| Crystal | Case | Functional | Remark | Initial-state O 1s binding energy relative to the average for oxygen in the defect-free film [eV] | O 1s binding energy shift without final-state effects, relative to the same atom in the absence of the defect [eV] |
|---|---|---|---|---|---|
| amorphous form of InGaZnO4 | O atom (bonded to 1 In, 1 Ga and 1 Zn; 2.93 Å from the defect) at an O vacancy holding two H (charge 0; as two H on metals; the missing O was bonded to 2 Ga and 1 Zn; nearest metals Ga at 1.7 Å, Ga at 1.9 Å, Zn at 2.0 Å, Zn at 3.8 Å and In at 3.9 Å) | r²SCAN | not checked against measurements; a learned potential made the glass; with the core hole its sign may differ | -0.08 | 0.10 |